Sc<sub>5</sub>ZrSb<sub>6</sub> (010) [C2/m], 6.1 Å thick layer by DFT (r2SCAN) → average nearest-neighbor distance 2.877 angstrom, z<sub>max</sub> − z<sub>min</sub> of the slab's atomic positions 4.445 angstrom, smallest interatomic separation 2.809 angstrom
ordered Zr<sub>0.5</sub>Ti<sub>0.5</sub>Fe (110) [P4/mmm], 8.5 Å thick layer by DFT (r2SCAN) → average nearest-neighbor distance 2.488 angstrom, z<sub>max</sub> − z<sub>min</sub> of the slab's atomic positions 6.864 angstrom, smallest interatomic separation 2.417 angstrom
Ta6Cr5Mn [Immm], (001) surface, 6.5 Å film by DFT (r2SCAN) → average nearest-neighbor distance 2.634 angstrom, z<sub>max</sub> − z<sub>min</sub> of the slab's atomic positions 4.426 angstrom, smallest interatomic separation 2.603 angstrom
WRu<sub>4</sub>Al<sub>3</sub> (100) [I4/mmm], 10.6 Å thick layer by DFT (r2SCAN) → average nearest-neighbor distance 2.560 angstrom, z<sub>max</sub> − z<sub>min</sub> of the slab's atomic positions 8.633 angstrom, smallest interatomic separation 2.524 angstrom
CaLa<sub>2</sub>Te<sub>3</sub> (10-10) [P-3m1], 7.8 Å thick layer by DFT (r2SCAN) → average nearest-neighbor distance 3.080 angstrom, z<sub>max</sub> − z<sub>min</sub> of the slab's atomic positions 6.538 angstrom, smallest interatomic separation 3.034 angstrom
CaCu<sub>2</sub>O<sub>3</sub> (100) [Pmmn], 8.1 Å thick layer by DFT (r2SCAN) → average nearest-neighbor distance 1.914 angstrom, z<sub>max</sub> − z<sub>min</sub> of the slab's atomic positions 6.229 angstrom, smallest interatomic separation 1.803 angstrom
KRh2P2 [I4/mmm], (100) surface, 7.8 Å film by DFT (r2SCAN) → average nearest-neighbor distance 2.508 angstrom, z<sub>max</sub> − z<sub>min</sub> of the slab's atomic positions 6.306 angstrom, smallest interatomic separation 2.225 angstrom
Ti<sub>2</sub>TaFe (110) [P4/mmm], 12.6 Å thick layer by DFT (r2SCAN) → average nearest-neighbor distance 2.554 angstrom, z<sub>max</sub> − z<sub>min</sub> of the slab's atomic positions 10.54 angstrom, smallest interatomic separation 2.372 angstrom
Au<sub>4</sub>Al (001) [P2<sub>1</sub>3], 13.8 Å thick layer by DFT (r2SCAN) → average nearest-neighbor distance 2.623 angstrom, z<sub>max</sub> − z<sub>min</sub> of the slab's atomic positions 12.72 angstrom, smallest interatomic separation 2.525 angstrom
WTe2 [P-6m2], sheet, 1 layer by r2SCAN+rVV10 → average nearest-neighbor distance 2.721 angstrom, geometric thickness (center to center of the outermost atoms) 3.596 angstrom, unit-cell edge length a 3.538 angstrom
BaCa<sub>2</sub>Zn<sub>2</sub>Ga<sub>2</sub> (11-20) [R-3m], 4.5 Å thick layer by DFT (r2SCAN) → average nearest-neighbor distance 2.758 angstrom, z<sub>max</sub> − z<sub>min</sub> of the slab's atomic positions 3.090 angstrom, smallest interatomic separation 2.426 angstrom
VRuNiGa (100) [I-4m2], 5.7 Å thick layer by DFT (r2SCAN) → average nearest-neighbor distance 2.425 angstrom, z<sub>max</sub> − z<sub>min</sub> of the slab's atomic positions 4.253 angstrom, smallest interatomic separation 2.343 angstrom
ScV4Ru5 [P4/mmm], (110) surface, 4.2 Å film by DFT (r2SCAN) → average nearest-neighbor distance 2.421 angstrom, z<sub>max</sub> − z<sub>min</sub> of the slab's atomic positions 2.480 angstrom, smallest interatomic separation 2.330 angstrom
Ta<sub>10</sub>Ge<sub>7</sub> (10-11) [P-31m], 8.4 Å thick layer by DFT (r2SCAN) → average nearest-neighbor distance 2.611 angstrom, z<sub>max</sub> − z<sub>min</sub> of the slab's atomic positions 7.397 angstrom, smallest interatomic separation 2.529 angstrom
Cu2Sb-type MnAlGe [P4/nmm], (100) surface, 7.7 Å film by DFT (PBEsol) → average nearest-neighbor distance 2.477 angstrom, z<sub>max</sub> − z<sub>min</sub> of the slab's atomic positions 6.083 angstrom, smallest interatomic separation 2.439 angstrom
Sc<sub>2</sub>NiAl<sub>4</sub>Si<sub>2</sub> (001) [I4/mmm], 9.3 Å thick layer by DFT (r2SCAN) → average nearest-neighbor distance 2.566 angstrom, z<sub>max</sub> − z<sub>min</sub> of the slab's atomic positions 6.675 angstrom, smallest interatomic separation 2.392 angstrom